LDA on r2SCAN+rVV10 geometries gives a shorted capacitor of tetragonal (P4mm) KNbO3 (001) between Ag(001) electrodes (16 cation planes thick, ending in NbO2 below and KO above, fcc Ag strained to fit the film, abrupt single-domain model, polarized toward the top interface) (remark: the same calculation in HSE06 missed its lab check; sensitive to the k-mesh; carriers spilled into the film in r2SCAN+rVV10, so barriers and fields reflect a pinned band edge, not the interface) an electron barrier (interface that the polarization points away from) of -0.60 eV, an electron barrier (interface that the polarization points toward) of 0.53 eV, a hole barrier (interface that the polarization points away from) of 2.13 eV and a hole barrier (interface that the polarization points toward) of 1.00 eV.
PBEsol with a finer k-mesh on r2SCAN+rVV10 geometries predicts that a polar orthorhombic Hf0.5Zr0.5O2(111) thin film (space group Pca2_1) with silver (111) top and bottom electrodes shorted together (6 cation planes thick, ordered alloy, fcc Ag strained to fit the film, abrupt single-domain model, polarization counted from cubic fluorite) (remark: the same calculation in HSE06 missed its lab check; the electrode is strained by up to 6.6%; an electrode reconstructed) has an electron barrier (interface that the polarization points away from) of 1.47 eV, an electron barrier (interface that the polarization points toward) of 0.83 eV, a hole barrier (interface that the polarization points away from) of 2.55 eV and a hole barrier (interface that the polarization points toward) of 3.19 eV.
TASK on r2SCAN+rVV10 geometries predicts that tetragonal (P4mm) PbTiO3(001) sandwiched between short-circuited Pt(001) electrodes (17 cation planes thick, ending in PbO, fcc Pt strained to fit the film, abrupt single-domain model, with La in place of all the outermost cations at its top interface, polarized away from the top interface) (remark: the same calculation in HSE06 missed its lab check; a band edge is near the Fermi level in r2SCAN+rVV10, so carriers may spill into the film) has an electron barrier (interface that the polarization points away from) of 2.12 eV, an electron barrier (interface that the polarization points toward) of 1.15 eV, a hole barrier (interface that the polarization points away from) of 0.41 eV and a hole barrier (interface that the polarization points toward) of 1.38 eV.
RPBE on r2SCAN+rVV10 geometries gives a shorted capacitor of tetragonal (P4mm) PbTiO3 (001) between Rh(001) electrodes (17 cation planes thick, ending in PbO, fcc Rh strained to fit the film, abrupt single-domain model) (remark: the same calculation in HSE06 missed its lab check) an electron barrier (interface that the polarization points away from) of 0.89 eV, an electron barrier (interface that the polarization points toward) of 0.65 eV, a hole barrier (interface that the polarization points away from) of 0.90 eV and a hole barrier (interface that the polarization points toward) of 1.13 eV.
PBEsol on r2SCAN+rVV10 geometries gives a zero-bias junction of FE HfO2(001) (Pca2_1) with N-terminated VN(111) on both sides (8 cation planes thick, rock-salt VN strained to fit the film, abrupt single-domain model, polarization counted from cubic fluorite) (remark: the same calculation in HSE06 missed its lab check; an electrode reconstructed) an electron barrier (interface that the polarization points away from) of 2.25 eV, an electron barrier (interface that the polarization points toward) of 3.70 eV, a hole barrier (interface that the polarization points away from) of 2.24 eV and a hole barrier (interface that the polarization points toward) of 0.79 eV.
TASK on r2SCAN+rVV10 geometries predicts that a shorted capacitor of tetragonal (P4mm) KNbO3 (001) between Ir(001) electrodes (17 cation planes thick, ending in NbO2, fcc Ir strained to fit the film, abrupt single-domain model) (remark: the same calculation in HSE06 missed its lab check; sensitive to the k-mesh; carriers spilled into the film in r2SCAN+rVV10, so barriers and fields reflect a pinned band edge, not the interface) has an electron barrier (interface that the polarization points away from) of 0.33 eV, an electron barrier (interface that the polarization points toward) of -0.55 eV, a hole barrier (interface that the polarization points away from) of 2.11 eV and a hole barrier (interface that the polarization points toward) of 2.99 eV.
RPBE on r2SCAN+rVV10 geometries gives a shorted capacitor of tetragonal (P42/nmc) Hf0.5Zr0.5O2 (100) between Ti-ended TiN(111) electrodes (8 cation planes thick, ordered alloy, clamped to the polar phase's lattice, pseudocubic indices, fourfold axis in the plane along the polar phase's long axis, rock-salt TiN strained to fit the film, abrupt single-domain model) (remark: the same calculation in HSE06 missed its lab check) an electron barrier (mean of both interfaces) of 0.49 eV and a hole barrier (mean of both interfaces) of 3.87 eV.
PBEsol with a finer k-mesh on r2SCAN+rVV10 geometries gives a wurtzite GaN(0001) capacitor with Re(0001) electrodes under short-circuit boundary conditions (8 cation planes thick, hcp Re strained to fit the film, abrupt single-domain model) (remark: the same calculation in HSE06 missed its lab check; a band edge may be pinned at the Fermi level; in GaN, electron barriers came out too high and hole barriers too low) an electron barrier (interface that the polarization points away from) of 0.14 eV, an electron barrier (interface that the polarization points toward) of 0.97 eV, a hole barrier (interface that the polarization points away from) of 1.75 eV and a hole barrier (interface that the polarization points toward) of 0.92 eV.
PBEsol with a finer k-mesh on r2SCAN+rVV10 geometries predicts that a wurtzite AlN(0001) capacitor with short-circuited V(110) electrodes (8 cation planes thick, bcc V strained to fit the film, abrupt single-domain model) (remark: the same calculation in HSE06 missed its lab check) has an electron barrier (interface that the polarization points away from) of 1.44 eV, an electron barrier (interface that the polarization points toward) of 2.40 eV, a hole barrier (interface that the polarization points away from) of 2.81 eV and a hole barrier (interface that the polarization points toward) of 1.85 eV.
RPBE on r2SCAN+rVV10 geometries gives a polar Pca2_1 HfO2(111) slab between the (0001) faces of two ruthenium electrodes shorted together (6 cation planes thick, hcp Ru strained to fit the film, abrupt single-domain model, polarization counted from cubic fluorite) (remark: the same calculation in HSE06 missed its lab check) an electron barrier (interface that the polarization points away from) of 1.96 eV, an electron barrier (interface that the polarization points toward) of 2.14 eV, a hole barrier (interface that the polarization points away from) of 2.59 eV and a hole barrier (interface that the polarization points toward) of 2.40 eV.
HSE06 band edges on the r2SCAN+rVV10 line-up predicts that a polar Pca2_1 Hf0.5Zr0.5O2(001) slab between the (110) faces of two molybdenum electrodes shorted together (8 cation planes thick, ordered alloy, bcc Mo strained to fit the film, abrupt single-domain model, polarization counted from cubic fluorite) (remark: this method missed its lab check) has an electron barrier (interface that the polarization points away from) of 2.05 eV, an electron barrier (interface that the polarization points toward) of 1.83 eV, a hole barrier (interface that the polarization points away from) of 3.72 eV and a hole barrier (interface that the polarization points toward) of 3.93 eV.
r2SCAN+rVV10 gives a wurtzite-phase AlN(0001) capacitor with NbO2-terminated SrNbO3(001) top and bottom electrodes shorted together (8 cation planes thick, cubic perovskite SrNbO3 strained to fit the film, abrupt single-domain model) (remark: the same calculation in HSE06 missed its lab check; the electrode is strained by up to 5.7%; an electrode reconstructed) an electron barrier (interface that the polarization points away from) of 2.44 eV, an electron barrier (interface that the polarization points toward) of 2.04 eV, a hole barrier (interface that the polarization points away from) of 2.47 eV and a hole barrier (interface that the polarization points toward) of 2.88 eV.
r2SCAN+rVV10 predicts that a short-circuited metal-ferroelectric-metal capacitor of P4mm PbZr0.5Ti0.5O3(001) with MoO2-terminated SrMoO3(001) as the metal (17 cation planes thick, ending in PbO, ordered alloy, cubic perovskite SrMoO3 strained to fit the film, abrupt single-domain model) (remark: the same calculation in HSE06 missed its lab check; sensitive to spin; carriers spilled into the film in r2SCAN+rVV10, so barriers and fields reflect a pinned band edge, not the interface) has an electron barrier (interface that the polarization points away from) of 0.82 eV, an electron barrier (interface that the polarization points toward) of -0.42 eV, a hole barrier (interface that the polarization points away from) of 2.00 eV and a hole barrier (interface that the polarization points toward) of 3.24 eV.
RPBE on r2SCAN+rVV10 geometries predicts that a zero-bias junction of FE Hf0.5Zr0.5O2(001) (Pca2_1) with Ta-terminated TaC(111) on both sides (8 cation planes thick, ordered alloy, rock-salt TaC strained to fit the film, abrupt single-domain model, polarization counted from cubic fluorite) (remark: the same calculation in HSE06 missed its lab check) has an electron barrier (interface that the polarization points away from) of 0.94 eV, an electron barrier (interface that the polarization points toward) of 1.50 eV, a hole barrier (interface that the polarization points away from) of 3.24 eV and a hole barrier (interface that the polarization points toward) of 2.68 eV.
LDA on r2SCAN+rVV10 geometries gives a zero-bias junction of w-Al0.67Sc0.33N(0001) with Hf-terminated HfN(111) on both sides (8 cation planes thick, ordered alloy with zigzag chains of the rarer cation, rock-salt HfN strained to fit the film, abrupt single-domain model) (remark: the same calculation in HSE06 missed its lab check; a band edge is near the Fermi level in r2SCAN+rVV10, so carriers may spill into the film) an electron barrier (interface that the polarization points away from) of 0.48 eV, an electron barrier (interface that the polarization points toward) of 0.08 eV, a hole barrier (interface that the polarization points away from) of 2.17 eV and a hole barrier (interface that the polarization points toward) of 2.57 eV.
HSE06 band edges on the r2SCAN+rVV10 line-up gives a wurtzite GaN(0001) capacitor with short-circuited Pt(111) electrodes (8 cation planes thick, fcc Pt strained to fit the film, abrupt single-domain model) (remark: this method missed its lab check; in GaN, electron barriers came out too high and hole barriers too low) an electron barrier (interface that the polarization points away from) of 1.78 eV, an electron barrier (interface that the polarization points toward) of 1.89 eV, a hole barrier (interface that the polarization points away from) of 1.47 eV and a hole barrier (interface that the polarization points toward) of 1.36 eV.
PBEsol with a finer k-mesh on r2SCAN+rVV10 geometries predicts that a wurtzite AlN(0001) capacitor with short-circuited Cu(001) electrodes (8 cation planes thick, fcc Cu strained to fit the film, abrupt single-domain model) (remark: the same calculation in HSE06 missed its lab check; the electrode is strained by up to 6.4%) has an electron barrier (interface that the polarization points away from) of 2.96 eV, an electron barrier (interface that the polarization points toward) of 2.15 eV, a hole barrier (interface that the polarization points away from) of 1.24 eV and a hole barrier (interface that the polarization points toward) of 2.04 eV.
spin-polarized r2SCAN+rVV10 on geometries relaxed without spin gives a short-circuited metal-ferroelectric-metal capacitor of P4mm PbZr0.5Ti0.5O3(001) with SrO-terminated SrNbO3(001) as the metal (17 cation planes thick, ending in (Zr,Ti)O2, ordered alloy, cubic perovskite SrNbO3 strained to fit the film, abrupt single-domain model) (remark: the same calculation in HSE06 missed its lab check; sensitive to the k-mesh; carriers spilled into the film in r2SCAN+rVV10, so barriers and fields reflect a pinned band edge, not the interface) an electron barrier (interface that the polarization points away from) of 0.39 eV, an electron barrier (interface that the polarization points toward) of -0.37 eV, a hole barrier (interface that the polarization points away from) of 2.43 eV and a hole barrier (interface that the polarization points toward) of 3.18 eV.
spin-polarized r2SCAN+rVV10 on geometries relaxed without spin predicts that a RhAl(001)/BaTiO3(001)/RhAl(001) capacitor (P4mm film, Rh-terminated electrodes) under short-circuit boundary conditions (17 cation planes thick, ending in BaO, CsCl-type RhAl strained to fit the film, abrupt single-domain model) (remark: the same calculation in HSE06 missed its lab check; the electrode is strained by up to 5.7%) has an electron barrier (interface that the polarization points away from) of 0.43 eV, an electron barrier (interface that the polarization points toward) of 0.46 eV, a hole barrier (interface that the polarization points away from) of 1.80 eV and a hole barrier (interface that the polarization points toward) of 1.77 eV.
LDA on r2SCAN+rVV10 geometries gives a polar orthorhombic Hf0.5Zr0.5O2(111) thin film (space group Pca2_1) with gold (111) top and bottom electrodes shorted together (6 cation planes thick, ordered alloy, fcc Au strained to fit the film, abrupt single-domain model, polarization counted from cubic fluorite) (remark: the same calculation in HSE06 missed its lab check; the electrode is strained by up to 7.2%; an electrode reconstructed) an electron barrier (interface that the polarization points away from) of 2.19 eV, an electron barrier (interface that the polarization points toward) of 1.85 eV, a hole barrier (interface that the polarization points away from) of 1.79 eV and a hole barrier (interface that the polarization points toward) of 2.13 eV.
PBEsol with a finer k-mesh on r2SCAN+rVV10 geometries gives a zero-bias junction of FE ZrO2(001) (Pca2_1) with Hf-terminated HfN(111) on both sides (8 cation planes thick, rock-salt HfN strained to fit the film, abrupt single-domain model, polarization counted from cubic fluorite) (remark: the same calculation in HSE06 missed its lab check; a band edge is near the Fermi level in r2SCAN+rVV10, so carriers may spill into the film) an electron barrier (interface that the polarization points away from) of 0.77 eV, an electron barrier (interface that the polarization points toward) of 0.18 eV, a hole barrier (interface that the polarization points away from) of 3.08 eV and a hole barrier (interface that the polarization points toward) of 3.68 eV.
PBEsol on r2SCAN+rVV10 geometries predicts that a shorted capacitor of tetragonal (P4mm) PbZr0.5Ti0.5O3 (001) between Cu(001) electrodes (17 cation planes thick, ending in PbO, ordered alloy, fcc Cu strained to fit the film, single domain) (remark: the same calculation in HSE06 missed its lab check; an interface reacted) has an electron barrier (interface that the polarization points away from) of 0.90 eV, an electron barrier (interface that the polarization points toward) of 0.77 eV, a hole barrier (interface that the polarization points away from) of 1.49 eV and a hole barrier (interface that the polarization points toward) of 1.61 eV.
LDA on r2SCAN+rVV10 geometries gives tetragonal (P4mm) PbTiO3(001) sandwiched between short-circuited Pd(001) electrodes (17 cation planes thick, ending in PbO, fcc Pd strained to fit the film, abrupt single-domain model) (remark: the same calculation in HSE06 missed its lab check) an electron barrier (interface that the polarization points away from) of 1.19 eV, an electron barrier (interface that the polarization points toward) of 0.48 eV, a hole barrier (interface that the polarization points away from) of 0.43 eV and a hole barrier (interface that the polarization points toward) of 1.13 eV.
RPBE on r2SCAN+rVV10 geometries gives ferroelectric orthorhombic (Pca2_1) ZrO2(111) sandwiched between short-circuited N-terminated VN(111) electrodes (6 cation planes thick, rock-salt VN strained to fit the film, abrupt single-domain model, polarization counted from cubic fluorite) (remark: the same calculation in HSE06 missed its lab check; the electrode is strained by up to 6.5%; an electrode reconstructed) an electron barrier (interface that the polarization points away from) of 0.94 eV, an electron barrier (interface that the polarization points toward) of 1.29 eV, a hole barrier (interface that the polarization points away from) of 3.00 eV and a hole barrier (interface that the polarization points toward) of 2.65 eV.